Task: estimate the ωB97X-D3(BJ) result for the gas-phase formation of WCl$_{2}$I$_{4}$ and HCl from WCl$_{3}$I$_{3}$ and HI by protonolysis.
Answer: W-Cl distance (reacting bond in the first reactant) 2.28 Å, W-Cl Mayer bond order (reacting bond in the first reactant) 1.13, Hirshfeld charge on the W in the first reactant 0.42 e, H-I distance (reacting bond in the second reactant) 1.61 Å and H-I Mayer bond order (reacting bond in the second reactant) 0.99